[B2GP-PLYP-D3(BJ)//ωB97X-D3(BJ)] gaseous NiCl2(OH2), name: aquadichloronickel (remark: not checked against measurements): adiabatic ionization potential = 10.19 eV, EA (vertical) = 2.50 eV, adiabatic electron affinity for forming the anion as weakly bound fragments = 3.00 eV, vertical detachment energy of the anion (weakly bound fragments) = 3.97 eV
[B2GP-PLYP-D3(BJ)//ωB97X-D3(BJ)] gaseous Hf(NMe2), name: (dimethylamido)hafnium (remark: not checked against measurements): adiabatic ionization potential = 5.80 eV
[r2SCAN-D4//ωB97X-D3(BJ)] gaseous BMe(PH3), name: methyl(phosphine)boron (remark: not checked against measurements; a ground state's spin is unsure; a structure keeps a stray imaginary mode): AIE (cation rearranges) = 5.99 eV
[B2GP-PLYP-D3(BJ)//ωB97X-D3(BJ)] gaseous SiOI, name: iodooxosilicon: adiabatic ionization potential = 8.63 eV
[CCSD(T)//ωB97X-D3(BJ)] gaseous BFCl, name: chlorofluoroboron: adiabatic ionization potential = 7.86 eV
[B2GP-PLYP-D3(BJ)//ωB97X-D3(BJ)] gaseous MoO2Cl(OiPr), name: chloro(isopropoxo)dioxomolybdenum (remark: not checked against measurements; the ion is at best metastable): adiabatic ionization potential = 10.19 eV
[CCSD(T)//ωB97X-D3(BJ)] gaseous CoCl, name: cobalt monochloride (remark: not checked against measurements; spin-contaminated): adiabatic ionization potential = 8.55 eV, EA (vertical) = 1.53 eV, EA_adiab = 1.58 eV, VDE (anion) = 1.88 eV
[PBE0-D3(BJ)//ωB97X-D3(BJ)] gaseous AlH(OH)2, name: hydridodihydroxoaluminium (remark: not checked against measurements; a structure keeps a stray imaginary mode): adiabatic ionization potential = 10.51 eV
[CCSD(T)//ωB97X-D3(BJ)] gaseous SeH(OiPr), name: hydrido(isopropoxo)selenium (remark: not checked against measurements; the ion is at best metastable): adiabatic ionization potential = 8.47 eV
[ωB97M-V//ωB97X-D3(BJ)] gaseous ZnMe(NMe3), name: methyl(trimethylamine)zinc (remark: not checked against measurements): adiabatic ionization potential = 4.67 eV
[CCSD(T)//ωB97X-D3(BJ)] gaseous ZrCl2Br2, name: dibromodichlorozirconium (remark: not checked against measurements): adiabatic ionization potential = 10.56 eV, EA (vertical) = 1.15 eV, EA_adiab = 1.68 eV, VDE (anion) = 2.16 eV
[B2GP-PLYP-D3(BJ)//ωB97X-D3(BJ)] gaseous MoCp(CO)3, name: tricarbonyl(cyclopentadienyl)molybdenum (remark: this method's mean absolute error is over its lab check's limit): adiabatic ionization potential = 7.34 eV
[r2SCAN-D4//ωB97X-D3(BJ)] gaseous GaMeCl2, name: dichloro(methyl)gallium (remark: not checked against measurements): adiabatic ionization potential = 10.08 eV, EA_adiab = 1.23 eV, VDE (anion) = 2.39 eV
[B2GP-PLYP-D3(BJ)//ωB97X-D3(BJ)] gaseous MoF4(OH), name: tetrafluoro(hydroxo)molybdenum (remark: not checked against measurements; a structure keeps a stray imaginary mode): adiabatic ionization potential = 9.43 eV
[r2SCAN-D4//ωB97X-D3(BJ)] gaseous n-C5H12, name: pentane: adiabatic ionization potential = 9.65 eV
[B2GP-PLYP-D3(BJ)//ωB97X-D3(BJ)] gaseous SeMe(CF3), name: methyl(trifluoromethyl)selenium (remark: not checked against measurements): adiabatic ionization potential = 9.22 eV, adiabatic electron affinity for forming the anion as weakly bound fragments = 0.25 eV, vertical detachment energy of the anion (weakly bound fragments) = 3.16 eV
[CCSD(T)//ωB97X-D3(BJ)] gaseous RuO2F, name: fluorodioxoruthenium (remark: not checked against measurements; a ground state's spin is unsure; spin-contaminated): adiabatic ionization potential = 11.03 eV
[B2GP-PLYP-D3(BJ)//ωB97X-D3(BJ)] gaseous VI, name: vanadium monoiodide (remark: not checked against measurements): adiabatic ionization potential = 7.15 eV
[B2GP-PLYP-D3(BJ)//ωB97X-D3(BJ)] gaseous Rh(CO)(NH3), name: ammine(carbonyl)rhodium (remark: not checked against measurements; a ground state's spin is unsure): adiabatic ionization potential = 7.11 eV
[ωB97M-V//ωB97X-D3(BJ)] gaseous ZnCl(NHMe2), name: chloro(dimethylamine)zinc (remark: not checked against measurements): adiabatic ionization potential = 5.82 eV
[CCSD(T)//ωB97X-D3(BJ)] gaseous GaI3, name: gallium triiodide (remark: not checked against measurements): adiabatic ionization potential = 9.34 eV, EA_adiab = 2.10 eV
[ωB97M-V//ωB97X-D3(BJ)] gaseous CH3OCH2CH(O)CH3 (remark: not checked against measurements): AIE (cation rearranges) = 5.59 eV
[ωB97M-V//ωB97X-D3(BJ)] gaseous SiMe2(dmae), name: (2-dimethylaminoethoxo)dimethylsilicon (remark: not checked against measurements): adiabatic ionization potential = 3.69 eV
[r2SCAN-D4//ωB97X-D3(BJ)] gaseous CH3CF2CH3, name: 2,2-difluoropropane: adiabatic ionization potential = 10.75 eV
[ωB97M-V//ωB97X-D3(BJ)] gaseous PtCp, name: (cyclopentadienyl)platinum (remark: not checked against measurements; a ground state's spin is unsure): adiabatic ionization potential = 6.94 eV
[ωB97M-V//ωB97X-D3(BJ)] gaseous CH3CH2N(CH2CH2)CH2CH3 (remark: not checked against measurements): AIE (cation rearranges) = 4.39 eV
[ωB97M-V//ωB97X-D3(BJ)] gaseous SiH2(CH2tBu), name: dihydrido(neopentyl)silicon (remark: not checked against measurements): adiabatic ionization potential = 6.60 eV
[r2SCAN-D4//ωB97X-D3(BJ)] gaseous Al(tBu), name: (tert-butyl)aluminium: adiabatic ionization potential = 6.78 eV
[B2GP-PLYP-D3(BJ)//ωB97X-D3(BJ)] gaseous Mo(CO)4(CNMe), name: tetracarbonyl(methyl isocyanide)molybdenum (remark: not checked against measurements): adiabatic ionization potential = 7.56 eV, EA (vertical) = 1.17 eV, EA_adiab = 1.46 eV, VDE (anion) = 1.89 eV
[ωB97M-V//ωB97X-D3(BJ)] gaseous TiCl3(SMe2), name: trichloro(dimethyl sulfide)titanium (remark: not checked against measurements): adiabatic ionization potential = 7.45 eV
[PBE0-D3(BJ)//ωB97X-D3(BJ)] gaseous GeH2, name: germylene (remark: not checked against measurements): adiabatic ionization energy (AIE) with the cation as a loose complex of fragments = 8.80 eV, EA (vertical) = 1.12 eV, EA_adiab = 1.16 eV, VDE (anion) = 1.14 eV
[ωB97M-V//ωB97X-D3(BJ)] gaseous SnCl2(OiPr), name: dichloro(isopropoxo)tin (remark: not checked against measurements; the ion is at best metastable): adiabatic ionization potential = 8.09 eV